Task: estimate the r2SCAN with HSE06 band edges result for a Nb dopant on an Al site (NbAl) in B3 aluminum arsenide.
Answer: no-phonon line energy for electron trapping by the defect in charge state +1 1.30 eV, E_rel (e⁻ capture at q = +1) 0.15 eV, average phonon energy for electron capture in charge state +1 40 meV, lower bound to the Huang-Rhys S factor for electron capture at a centre in charge state +1 3.8, classical activation energy for non-radiative electron capture by a centre of charge +1 2.18 eV and emission linewidth at room temperature for electron capture by the +1 charge state 0.23 eV

Q: What does HSE06 (relaxed in HSE06) give for a substitutional fluorine impurity (F_O) in amorphous In-Ga-Zn-O of composition In:Ga:Zn = 3:1:2 (on a threefold O site with Zn (1.93, 1.94 Å) and In (2.05 Å) neighbors in the defect-free host, Fermi energy at the conduction band edge, with respect to ½F2 and ½O2) (remark: a learned potential made the glass; not checked against measurements; one site in one model)?
A: The defect formation energy E^f[X^q] for q = +1 is -1.01 eV and the defect formation energy E^f[X^q] for q = -1 is 0.74 eV.

Q: What does HSE06 on r2SCAN geometries give for an In atom (bonded to 5 O; 3.46 Å from the defect) at an O vacancy holding one H (charge +1; as H on metal; the missing O was bonded to 3 In and 1 Zn; nearest metals Zn at 2.0 Å, In at 2.2 Å, In at 2.2 Å, In at 2.7 Å and Zn at 3.3 Å) in amorphous In-Zn oxide (In:Zn = 1:1) (remark: such values missed their lab check, which had only other elements; a learned potential made the glass)?
A: The ¹¹⁵In NMR quadrupolar coupling parameter C_Q is 242 MHz.

Task: estimate the HSE06 ΔSCF on r2SCAN+rVV10 geometries result for a C atom (bonded to 2 N, and to Hf of the surface) of intact adsorbed 1,3-dimethylimidazol-2-ylidene on hydroxylated (-111) surface of monoclinic HfO2 with 2.3 terminal and 2.3 bridging OH groups per nm² (adsorption density 0.76 nm⁻²) (remark: its lab check passed, but had no case like this).
Answer: binding energy E_b of the carbon 1s level with respect to the vacuum level of the surface without adsorbates (calibrated to one measured line) 291.17 eV

Task: estimate the rev-vdW-DF2//r2SCAN+rVV10 result for HCl adsorbed on amorphous Al2O3 with 7.2 OH per nm² (coverage 0.90 per nm², intact) (remark: not checked against measurements; one small patch, and a learned potential made the glass; the surface is metastable, as it has a lower form; at best metastable, as a reacted form is lower in r2SCAN+rVV10).
Answer: adsorbate binding energy E_b (more negative = stronger binding) -0.48 eV

Task: estimate the r2SCAN on r2SCAN+rVV10 geometries result for a C atom (in C2H5; bonded to 2 H and C, and to Si of the surface) of reacted GaEt3 (split into C4H10FGa (with F from the slab, with no bond to the surface) and C2H5 (on Si)) on F/Si(100)-(2×1) (1 ML, one F per dimer atom) (adsorption density 0.85 nm⁻²) (remark: other products may be lower).
Answer: Q_Bader of C (ground state) -0.68 e, net Bader charge of the core-ionized carbon atom, core-hole charge included -1.39 e and Bader electrons gained by the adsorbate upon core-hole creation (overestimates the charge transfer) 0.30

Task: estimate the ωB97M-V//ωB97X-D3(BJ) result for the gas-phase formation of W(SiH3)F5 and HF from WF6 and SiH4 by silylation (remark: not checked against measurements).
Answer: Δ_rH(298 K) 160.3 kJ mol⁻¹, molar Gibbs energy change on reaction at 100 °C and a pressure of 1 bar 147.4 kJ mol⁻¹, molar Gibbs energy change on reaction at 200 °C and a pressure of 1 bar 144.3 kJ mol⁻¹, molar Gibbs energy change on reaction at 300 °C and a pressure of 1 bar 140.9 kJ mol⁻¹ and molar Gibbs energy change on reaction at 400 °C and a pressure of 1 bar 137.6 kJ mol⁻¹

Q: What does TASK on r2SCAN geometries give for InGaZnO4 (space group R3m) with 4% Al substitution on the Zn sublattice (4.9×10²⁰ cm⁻³) (Ga/Zn layer-ordered crystal, periodic neutral dopants, pristine r2SCAN cell, no SOC) (remark: not checked against measurements)?
A: The VBM energy of the doped crystal relative to the pristine VBM, after alignment at the host cores is -0.031 eV, the unfolded spectral weight of the valence band maximum is 88 %, the Al character at the top of the valence band is 0.0 %, the ΔE_C on doping (host-core aligned) is -0.037 eV, the remaining spectral weight at the bottom of the conduction band is 100 % and the proportion of the CBM wavefunction residing on Al is 0.2 %.

Task: estimate the r2SCAN + Boltzmann transport with electron-phonon scattering result for SrTl (Pm-3m) (remark: this method missed its lab check; the phonons aren't converged).
Answer: phonon-limited electrical resistivity at 295 K 33.6 uOhm cm and electron mean free path λ at 295 K, from the ρλ product and the phonon-limited resistivity 4.08 nm

Q: What does optB88-vdW//r2SCAN+rVV10 give for the reaction Ru(EtCp)2 → C14H17Ru* + H* (by C-H scission, and then H2O leaves to the gas; Ru(EtCp)2 = bis(ethylcyclopentadienyl)ruthenium) at a full inhibitor layer of ethanol (bound by EtOH + OH* → C2H5O* + H2O; 5.6 per nm²), less one molecule per cell, on native copper oxide modeled as Cu2O(100) with 5.6 bridging OH nm⁻² (1.43 nm² periodic slab model) (remark: not checked against measurements; from a constrained structure, not a true saddle; the highest top is that of the by-product's leaving)?
A: The saddle-point energy relative to the isolated reactants is 1.05 eV, the activation barrier from the adsorbed state is 1.95 eV and the energy of an earlier top, at which the bonds change (relative to the separated reactants) is 0.80 eV.

Q: What does PBEsol (partly with r2SCAN force constants) + T-matrix and Boltzmann transport give for a K dopant on a Ga site (KGa) in wurtzite gallium(III) nitride (P63mc) (charge state -2, free-carrier scattering neglected, defect concentration 1 × 10²⁰ cm⁻³) (remark: the same calculation in r2SCAN missed its lab check on dopants that give free carriers; the defect's scattering is probably a little low)?
A: The in-plane (⊥ c) lattice thermal conductivity at room temperature is 92.3 W/(m K) and the lattice thermal conductivity along the c axis at room temperature is 88.5 W/(m K).

Task: estimate the HSE06 on r2SCAN+rVV10 geometries result for gallium-doped Hf0.5Zr0.5O2, monoclinic P21/c polymorph, 6.25% cation-site substitution, 1.56% of O sites vacant as compensation (on a (111) polar-phase template at +2% epitaxial strain, in its own energetically favored orientation, one Hf15Zr15Ga2O63 quasirandom configuration) (remark: not checked against measurements).
Answer: calculated energy band gap (counting any defect levels) 5.3 eV

Q: What does HSE06 on r2SCAN geometries give for an O atom (bonded to 1 Ga and 2 Zn; 3.93 Å from the defect) at an O vacancy holding two H (charge +2; as one H on metal and a hydroxyl; the missing O was bonded to 2 In and 1 Ga; nearest metals Ga at 1.9 Å, In at 2.0 Å, In at 2.3 Å, Ga at 3.3 Å and Zn at 3.6 Å) in melt-quenched amorphous InGaZnO4 (quench rate 3 K/ps) (remark: such values missed their lab check; a learned potential made the glass)?
A: The ¹⁷O quadrupolar coupling constant C_Q is 5.25 MHz.

Task: estimate the scalar-relativistic LDA result for an isolated pair of neutral N and S atoms (lowest electronic state found, spin-unrestricted) (remark: unlike r2SCAN's).
Answer: excess of α over β electrons at an interatomic distance of 0.15 Å 1

Q: What does HSE06-D3(BJ)//r2SCAN+rVV10 with a CCSD(T) cluster correction give for the etch step (*O)SiF3 + HF(g) → *OH + SiF4(g) (HF breaking the last Si-O back bond; once the site has reacted with 1 HF) on F-terminated α-quartz SiO2(0001) (9.7 F/nm²) (lateral cell size: 1.44 nm²) (remark: not checked against measurements)?
A: The E_ads = E(surface + reactant) − E(surface) − E(reactant) is -0.23 eV, the reaction energy from separated reactants to separated products is -0.11 eV, the reaction energy from separated reactants to adsorbed products is -0.50 eV and the desorption energy E_des of the volatile product is 0.39 eV.

Task: estimate the r2SCAN+rVV10 result for an isolated slab with 6 metal-atom layers built from bulk P21/c ZrO2 in the (010) orientation (nothing adsorbed on either face) (remark: not checked against measurements; the k-mesh can miss a band edge).
Answer: EA (bulk band edge, mean of both faces) 3.94 eV

Q: What does DFT-PBEsol give for Zr-alloyed SrTiO3 perovskite with 1 Zr on the Ti sublattice per 4 formula units ((001) epi film, biaxial strain 0%, SG P1, pc axes a ≤ b, single domain, 0 K, const. strain) (remark: the same calculation in r2SCAN+rVV10 missed its lab check; for one orientation of the dopants; the cell is polar, so this may be a frozen ferroelectric's response; omits the quantum motion that keeps real SrTiO3 non-polar)?
A: The smallest principal static dielectric constant ε_s,min is 50.5, the middle principal value of the diagonalised static permittivity tensor is 74.1 and the ε_static (largest eigenvalue) is 90.3.

Task: estimate the r2SCAN on r2SCAN+rVV10 geometries result for a surface N atom (bonded to 4 Al; 2.7 Å below the surface's top heavy atom; one of 6 alike) of AlN(10-10) slab with each top Al terminated by a single NH2 and each top N by a single H.
Answer: Q_Bader of N (ground state) -2.40 e and net Bader charge of the core-ionized nitrogen atom, core-hole charge included -1.76 e

Task: estimate the a collision-limit estimate on r2SCAN-D4//PBE0-D3(BJ) result for the gas-phase reaction BF(OH)2 → BF(OH) + OH (remark: not checked against measurements).
Answer: log10 k_∞ (s⁻¹), upper bound, 200 °C -47.0, log10 k_∞ (s⁻¹), upper bound, 300 °C -35.6 and log10 k_∞ (s⁻¹), upper bound, 400 °C -27.6

Task: estimate the DFT-r2SCAN result for O at the asymmetric 52.2° grain boundary (3 -4 0)/(2 -11 10) (Σ75) in bcc Mo (lowest arrangement found, 1.34 solute atoms per nm²) (remark: not checked against measurements).
Answer: segregation energy from its most stable site in bulk Mo, mean per solute atom (negative if bound) -2.73 eV

Q: What does DFT-r2SCAN give for Pbcn-phase HfO2 with Mg substituting 3.12% of the cations, compensated by O vacancies at 1.56% of O sites (on a (001) polar-phase template at 0% epitaxial strain, in its own energetically favored orientation, one Hf31MgO63 quasirandom configuration) (remark: not checked against measurements)?
A: The calculated energy band gap (counting any defect levels) is 4.4 eV.

Q: What does r2SCAN+rVV10//rev-vdW-DF2 give for the reaction W(C6H6)* → W(cyclo[CCHCHCHCHCH])* + H* on Si-terminated tetragonal WSi2(112) (remark: the same calculation in rev-vdW-DF2 missed its lab check)?
A: The forward barrier E_a,fwd, referenced to the adsorbed reactant is 1.87 eV.

Task: estimate the DFT-r2SCAN result for a Ga atom (bonded to 4 O; 3.94 Å from the defect) at an O vacancy (charge 0; the missing O was bonded to 1 In and 2 Ga; nearest metals Ga at 1.5 Å, Ga at 1.6 Å, In at 2.3 Å, In at 3.5 Å and Ga at 3.6 Å) in amorphous indium gallium oxide with an atomic In:Ga ratio of 1:1 (remark: not checked against measurements; a learned potential made the glass; includes a lasting rearrangement of the glass; with the core hole its sign may differ).
Answer: ΔE_B(Ga 1s, initial state) with respect to the pristine-film Ga average 0.14 eV and Ga 1s BE shift (initial state only, same atom, defective minus pristine) 0.10 eV

Task: estimate the ωB97X-D3(BJ) result for gaseous MoO2Cl2(OMe2)⁺ (doublet, in loosely held pieces, cation of: dichloro(dimethyl ether)dioxomolybdenum).
Answer: vibrational zero-point energy 2.389 eV

Q: What does rev-vdW-DF2 give for the reaction CHCHCHCCH* → CHCHCCH* + CH* on Si-terminated hexagonal MoSi2(10-11)?
A: The C–C distance at the transition state (breaking bond) is 1.96 Å, the ν_imag of the transition state (magnitude, slab frozen) is 476 1/cm, the Bader charge on the adsorbate in the transition state (net) is -3.72 e and the ZPE correction to E_a,fwd is -0.10 eV.

Task: estimate the ωB97M-V/C-PCM//B3LYP-D4 result for the water-only wet etch step on an oxidized Zr nitride surface (cluster Zr(OH)3-NHZr(OH)3, Zr-N bond hydrolyzed) (hydrolysis pathway, in pure water, 3 extra water molecules treated explicitly) (remark: this method missed its lab check; no saddle was found, so a constrained structure stands in for it; includes the metal's uptake of water; the metal may hold too few waters; forms with a further bridge, which can be much lower, were left out).
Answer: free energy barrier to Zr–N bond breaking measured from the isolated reactants at 25 °C -137.7 kJ mol⁻¹

Task: estimate the DFT-r2SCAN result for Cl at an interstitial site in amorphous In-Ga-Zn oxide (In:Ga:Zn = 3:1:1 at. ratio) (charge -1, as a chloride ion, with Cl bonded to In at 2.66 Å, In at 2.77 Å) (remark: a learned potential made the glass).
Answer: highest local vibrational mode frequency of the defect (harmonic, frozen host) 210 1/cm and AIM charge q(Cl) of that atom -0.69 e

Task: estimate the rev-vdW-DF2//r2SCAN+rVV10 result for the reaction MoCl5 → MoCl4* + Cl* at a full inhibitor layer of butanal (bound by butanal → C4H7O* + ½ H2; 5.6 per nm²) on bare TiN(100) surface (1.78 nm² periodic slab model) (remark: not checked against measurements; other bonds change too; the inhibitors move aside, over an unknown barrier).
Answer: energy of the adsorbed products relative to the separated reactants -0.51 eV

Task: estimate the DFT-PBEsol result for Al:HfO2 (polar Pca2_1, 12.5% cation substitution, adjacent cation planes ⊥ a filled in sequence, compensating vacancies on 3.12% of O sites) (zero stress, Hf28Al4O62 supercell, single domain, axis 1 ∥ long axis, axis 3 ∥ P (fluorite reference)) (remark: not checked against measurements).
Answer: elastic stiffness coefficient c44 (Voigt notation) 82 GPa, elastic stiffness coefficient c55 (Voigt notation) 46 GPa and elastic stiffness coefficient c66 (Voigt notation) 91 GPa

Task: estimate the r2SCAN+rVV10 result for silicon-doped Hf0.5Zr0.5O2 in the polar Pca2_1 phase, Si on 6.25% of cation sites ((111) film, 0% biaxial strain, Hf15Zr15Si2O64 SQS cell, single domain, axis 1 = long axis, axis 3 ∥ P (fluorite reference)) (remark: not checked against measurements).
Answer: elastic stiffness coefficient c44 (Voigt notation) 81 GPa, elastic stiffness coefficient c55 (Voigt notation) 31 GPa and elastic stiffness coefficient c66 (Voigt notation) 96 GPa

Q: What does rev-vdW-DF2 give for the reaction C2H5* + O* → CH3CH* + OH* on W(110)?
A: The C-H bond length in the transition state (breaking bond) is 1.58 Å, the TS H···O distance (bond formation) is 1.22 Å, the ν_imag of the transition state (magnitude, slab frozen) is 1384 1/cm, the Bader charge on the adsorbate in the transition state (net) is -1.51 e and the ZPE correction to E_a,fwd is -0.13 eV.

Q: What does DFT-PBEsol give for elemental silver (Fm-3m) ((110)[1-10] shear loading, all other σ_ij = 0) (remark: not checked against measurements)?
A: The engineering shear strain γ at the ideal shear strength is 14 %.